{"compound": "amorphous indium-gallium oxide (1:2 In:Ga)", "system": "O atom (bonded to 1 In and 3 Ga; 3.11 Å from the defect) at interstitial H (charge -1; as a hydroxyl; nearest metals Ga at 2.5 Å, Ga at 2.6 Å, In at 2.8 Å, In at 3.0 Å and In at 3.1 Å)", "method": "HSE06 on r2SCAN geometries", "remark": "such values missed their lab check; a learned potential made the glass; metals trap two of the electrons, and in HSE06 such forms are almost never as stable as charge +1; includes a lasting rearrangement of the glass", "oxygen-17 quadrupolar coupling C_Q [MHz]": 2.88}
{"compound": "amorphous gallium-zinc oxide (5:1 Ga:Zn)", "system": "O atom (bonded to 3 Ga; 3.62 Å from the defect) at interstitial H (charge +1; as a hydroxyl; nearest metals Ga at 2.3 Å, Zn at 2.4 Å, Zn at 2.8 Å, Ga at 3.0 Å and Ga at 3.3 Å)", "method": "DFT-r2SCAN", "remark": "such values missed their lab check; a learned potential made the glass", "oxygen-17 quadrupolar coupling C_Q [MHz]": 6.59, "quadrupolar asymmetry parameter η_Q": 0.33}
{"compound": "amorphous indium-gallium oxide (2:1 In:Ga)", "system": "O atom (bonded to 2 In and 1 Ga at 1.86 to 2.14 Å), defect-free quenched configuration #8", "method": "DFT-r2SCAN", "remark": "such values missed their lab check; a learned potential made the glass", "oxygen-17 quadrupolar coupling C_Q [MHz]": 5.34, "quadrupolar asymmetry parameter η_Q": 0.73}
{"compound": "amorphous In-Zn oxide (In:Zn = 1:5)", "system": "O atom (bonded to 2 In and 2 Zn; 3.81 Å from the defect) at an O vacancy holding one H (charge +1; as H on metal; the missing O was bonded to 1 In and 3 Zn; nearest metals Zn at 2.1 Å, Zn at 2.2 Å, Zn at 2.4 Å, In at 2.4 Å and Zn at 3.1 Å)", "method": "HSE06 on r2SCAN geometries", "remark": "such values missed their lab check; a learned potential made the glass; the sign means little, as η is near 1", "oxygen-17 quadrupolar coupling C_Q [MHz]": -2.31}
{"compound": "a-In–Ga–Zn–O with cation ratio In:Ga:Zn = 2:3:1", "system": "O atom (bonded to 2 In, 1 Ga and 1 Zn at 1.90 to 2.47 Å), defect-free quenched configuration #8", "method": "HSE06 on r2SCAN geometries", "remark": "such values missed their lab check; a learned potential made the glass", "oxygen-17 quadrupolar coupling C_Q [MHz]": -3.18}
{"compound": "amorphous gallium-zinc oxide (1:1 Ga:Zn)", "system": "O atom (bonded to 2 Ga and 2 Zn; 3.33 Å from the defect) at an O vacancy holding two H (charge +2; as one H on metal and a hydroxyl; the missing O was bonded to 2 Ga and 1 Zn; nearest metals Ga at 1.9 Å, Ga at 1.9 Å, Ga at 3.5 Å, Zn at 3.8 Å and Ga at 3.8 Å)", "method": "HSE06 on r2SCAN geometries", "remark": "such values missed their lab check; a learned potential made the glass; includes a lasting rearrangement of the glass", "oxygen-17 quadrupolar coupling C_Q [MHz]": -4.05}
{"compound": "a-In–Ga–Zn–O with cation ratio In:Ga:Zn = 1:1:4", "system": "O atom (bonded to 2 In and 2 Zn; 2.89 Å from the defect) at an O vacancy with one H 3.0 Å away (charge -1; as H on metal; the missing O was bonded to 1 In and 2 Zn; the metals nearest to the vacant site are In at 1.5 Å, Zn at 1.7 Å, Zn at 2.6 Å, Ga at 3.1 Å and Zn at 3.1 Å)", "method": "DFT-r2SCAN", "remark": "such values missed their lab check; a learned potential made the glass; metals trap two of the electrons, and in HSE06 such forms are almost never as stable as charge +1", "oxygen-17 quadrupolar coupling C_Q [MHz]": -3.00, "quadrupolar asymmetry parameter η_Q": 0.28}
{"compound": "amorphous indium-zinc oxide (1:2 In:Zn)", "system": "O atom (bonded to 2 In and 2 Zn; 3.48 Å from the defect) at an O vacancy holding one H (charge +1; as H on metal; the missing O was bonded to 2 In and 2 Zn; nearest metals Zn at 2.0 Å, In at 2.1 Å, Zn at 2.1 Å, In at 2.5 Å and Zn at 2.9 Å)", "method": "HSE06 on r2SCAN geometries", "remark": "such values missed their lab check; a learned potential made the glass; the sign means little, as η is near 1", "oxygen-17 quadrupolar coupling C_Q [MHz]": -2.15}
{"compound": "amorphous indium-zinc oxide (2:1 In:Zn)", "system": "O atom (bonded to 2 In and 1 Zn; 3.04 Å from the defect) at an O vacancy holding two H (charge +2; as one H on metal and a hydroxyl; the missing O was bonded to 2 In and 2 Zn; nearest metals Zn at 2.2 Å, In at 2.2 Å, Zn at 2.3 Å, In at 2.6 Å and In at 2.9 Å)", "method": "HSE06 on r2SCAN geometries", "remark": "such values missed their lab check; a learned potential made the glass; includes a lasting rearrangement of the glass", "oxygen-17 quadrupolar coupling C_Q [MHz]": 5.65}
{"compound": "amorphous indium-gallium oxide (3:1 In:Ga)", "system": "O atom (bonded to 4 In at 2.10 to 2.21 Å), defect-free quenched configuration #8", "method": "HSE06 on r2SCAN geometries", "remark": "such values missed their lab check; a learned potential made the glass", "oxygen-17 quadrupolar coupling C_Q [MHz]": 2.79}
{"compound": "amorphous Ga-Zn oxide (Ga:Zn = 2:1)", "system": "O atom (bonded to 2 Ga and 1 Zn; 2.41 Å from the defect) at interstitial H (charge +1; as a hydroxyl; nearest metals Ga at 2.3 Å, Ga at 2.5 Å, Ga at 2.5 Å, Ga at 2.7 Å and Zn at 2.8 Å)", "method": "DFT-r2SCAN", "remark": "such values missed their lab check; a learned potential made the glass; includes a lasting rearrangement of the glass", "oxygen-17 quadrupolar coupling C_Q [MHz]": 5.28, "quadrupolar asymmetry parameter η_Q": 0.22}
{"compound": "amorphous gallium-zinc oxide (1:5 Ga:Zn)", "system": "O atom (bonded to 1 Ga and 3 Zn; 3.02 Å from the defect) at interstitial H (charge +1; as a hydroxyl; nearest metals Zn at 2.4 Å, Zn at 2.5 Å, Zn at 2.5 Å, Zn at 2.6 Å and Zn at 2.8 Å)", "method": "LAK on r2SCAN geometries", "remark": "such values missed their lab check; a learned potential made the glass; includes a lasting rearrangement of the glass; the sign means little, as η is near 1", "oxygen-17 quadrupolar coupling C_Q [MHz]": -2.48}
{"compound": "amorphous indium-gallium oxide (1:5 In:Ga)", "system": "O atom (bonded to 3 Ga; 2.74 Å from the defect) at an O vacancy holding one H (charge -1; as H on metal; the missing O was bonded to 1 In and 2 Ga; nearest metals Ga at 1.6 Å, Ga at 2.0 Å, In at 2.2 Å, Ga at 3.3 Å and Ga at 3.3 Å)", "method": "LAK on r2SCAN geometries", "remark": "such values missed their lab check; a learned potential made the glass; metals trap two of the electrons, and in HSE06 such forms are almost never as stable as charge +1", "oxygen-17 quadrupolar coupling C_Q [MHz]": 4.25}
{"compound": "a-In–Ga–Zn–O with cation ratio In:Ga:Zn = 5:1:6", "system": "O atom (bonded to 1 In and 3 Zn; 3.49 Å from the defect) at an O vacancy holding one H (charge +1; as H on metal; the missing O was bonded to 3 In and 1 Zn; nearest metals Zn at 2.0 Å, In at 2.3 Å, In at 2.4 Å, In at 2.8 Å and In at 2.8 Å)", "method": "HSE06 on r2SCAN geometries", "remark": "such values missed their lab check; a learned potential made the glass", "oxygen-17 quadrupolar coupling C_Q [MHz]": -1.68}
{"compound": "amorphous gallium-zinc oxide (1:2 Ga:Zn)", "system": "O atom (bonded to 4 Zn; 3.72 Å from the defect) at an O vacancy with one H 3.9 Å away (charge -1; as H on metal; the missing O was bonded to 1 Ga and 3 Zn; the metals nearest to the vacant site are Zn at 1.5 Å, Zn at 1.6 Å, Zn at 1.8 Å, Zn at 2.0 Å and Zn at 3.3 Å)", "method": "HSE06 on r2SCAN geometries", "remark": "such values missed their lab check; a learned potential made the glass; metals trap two of the electrons, and in HSE06 such forms are almost never as stable as charge +1", "oxygen-17 quadrupolar coupling C_Q [MHz]": -2.48}
{"compound": "amorphous indium-zinc oxide (1:3 In:Zn)", "system": "O atom (bonded to 3 In at 2.03 to 2.10 Å), defect-free quenched configuration #7", "method": "DFT-r2SCAN", "remark": "such values missed their lab check; a learned potential made the glass", "oxygen-17 quadrupolar coupling C_Q [MHz]": 3.87, "quadrupolar asymmetry parameter η_Q": 0.36}
{"compound": "a-In–Ga–Zn–O with cation ratio In:Ga:Zn = 2:1:2", "system": "O atom (bonded to 2 In, 1 Ga and 1 Zn; 2.77 Å from the defect) at an O vacancy with one H 2.9 Å away (charge -1; as H on metal; the missing O was bonded to 2 Ga and 1 Zn; the metals nearest to the vacant site are In at 2.1 Å, In at 2.1 Å, Zn at 2.2 Å, Zn at 3.3 Å and Ga at 3.4 Å)", "method": "DFT-r2SCAN", "remark": "such values missed their lab check; a learned potential made the glass; it may ionize in a larger cell; metals trap two of the electrons, and in HSE06 such forms are almost never as stable as charge +1; includes a lasting rearrangement of the glass", "oxygen-17 quadrupolar coupling C_Q [MHz]": -2.82, "quadrupolar asymmetry parameter η_Q": 0.70}
{"compound": "a-In–Ga–Zn–O with cation ratio In:Ga:Zn = 3:2:1", "system": "O atom (bonded to 2 In and 1 Ga; to 2 In and 2 Ga without the defect; 3.62 Å from the defect) at interstitial H (charge -1; as a hydroxyl; nearest metals Ga at 2.3 Å, In at 2.3 Å, In at 2.6 Å, In at 2.9 Å and Ga at 2.9 Å)", "method": "DFT-r2SCAN", "remark": "such values missed their lab check; a learned potential made the glass; it may ionize in a larger cell; metals trap two of the electrons, and in HSE06 such forms are almost never as stable as charge +1", "oxygen-17 quadrupolar coupling C_Q [MHz]": 2.58, "quadrupolar asymmetry parameter η_Q": 0.30}
{"compound": "amorphous In2O3", "system": "O atom (bonded to 4 In; 3.85 Å from the defect) at an O vacancy (charge +2; the missing O was bonded to 3 In; nearest metals In at 2.2 Å, In at 2.4 Å, In at 2.6 Å, In at 3.0 Å and In at 3.4 Å)", "method": "HSE06 on r2SCAN geometries", "remark": "such values missed their lab check; a learned potential made the glass", "oxygen-17 quadrupolar coupling C_Q [MHz]": -3.70}
{"compound": "a-In–Ga–Zn–O with cation ratio In:Ga:Zn = 2:1:3", "system": "O atom (bonded to 1 In, 1 Ga and 2 Zn; 2.84 Å from the defect) at an O vacancy holding one H (charge -1; as H on metal; the missing O was bonded to 2 In and 2 Zn; nearest metals In at 1.4 Å, In at 2.3 Å, Zn at 2.4 Å, Zn at 3.1 Å and Zn at 3.1 Å)", "method": "DFT-r2SCAN", "remark": "such values missed their lab check; a learned potential made the glass; it may ionize in a larger cell; metals trap two of the electrons, and in HSE06 such forms are almost never as stable as charge +1; the sign means little, as η is near 1", "oxygen-17 quadrupolar coupling C_Q [MHz]": -2.33, "quadrupolar asymmetry parameter η_Q": 0.92}
{"compound": "a-In–Ga–Zn–O with cation ratio In:Ga:Zn = 1:3:6", "system": "O atom (bonded to 1 In, 1 Ga and 2 Zn; 2.68 Å from the defect) at an O vacancy with one H 2.3 Å away (charge -1; as H on metal; the missing O was bonded to 1 Ga and 3 Zn; the metals nearest to the vacant site are Ga at 1.5 Å, Zn at 1.7 Å, Zn at 1.7 Å, Zn at 2.6 Å and In at 3.4 Å)", "method": "DFT-r2SCAN", "remark": "such values missed their lab check; a learned potential made the glass; metals trap two of the electrons, and in HSE06 such forms are almost never as stable as charge +1; the sign means little, as η is near 1", "oxygen-17 quadrupolar coupling C_Q [MHz]": 2.89, "quadrupolar asymmetry parameter η_Q": 0.99}
{"compound": "a-In–Ga–Zn–O with cation ratio In:Ga:Zn = 1:4:1", "system": "O atom (of a hydroxyl; neighbours Ga at 1.91 Å (which has 5 O), In at 2.22 Å (5 O), Ga at 2.30 Å (5 O); H at 1.022 Å; 1.02 Å from the defect) at interstitial H (charge +1; as a hydroxyl; nearest metals Ga at 2.3 Å, In at 2.5 Å, In at 2.5 Å, Ga at 2.6 Å and Ga at 2.8 Å)", "method": "HSE06 on r2SCAN geometries", "remark": "such values missed their lab check; a learned potential made the glass; the sign means little, as η is near 1", "oxygen-17 quadrupolar coupling C_Q [MHz]": 3.20, "quadrupolar asymmetry parameter η_Q": 0.75}
{"compound": "amorphous Ga2O3", "system": "O atom (bonded to 3 Ga; 3.81 Å from the defect) at interstitial H (charge -1; as H on metal; nearest metals Ga at 1.5 Å, Ga at 2.5 Å, Ga at 2.8 Å, Ga at 3.0 Å and Ga at 3.2 Å)", "method": "LAK on r2SCAN geometries", "remark": "such values missed their lab check; a learned potential made the glass; usually not the lowest form at this charge; includes a lasting rearrangement of the glass", "oxygen-17 quadrupolar coupling C_Q [MHz]": 4.26}
{"compound": "amorphous In-Zn oxide (In:Zn = 1:1)", "system": "O atom (bonded to 2 In and 2 Zn at 1.98 to 2.39 Å), defect-free, quenched sample 6", "method": "DFT-r2SCAN", "remark": "such values missed their lab check; a learned potential made the glass", "oxygen-17 quadrupolar coupling C_Q [MHz]": -1.91, "quadrupolar asymmetry parameter η_Q": 0.08}